Computed values

According to r²SCAN, Ni-doped Σ11 (332)[1-10] symmetric tilt grain boundary in fcc Cu (Cu substitutional site, 1.4 Å off the boundary plane, 1 solute/1.20 nm²) (remark: this method missed its lab check) has an E_seg vs. substitutional solute in bulk Cu (E_seg < 0: segregation favored) of 0.03 eV.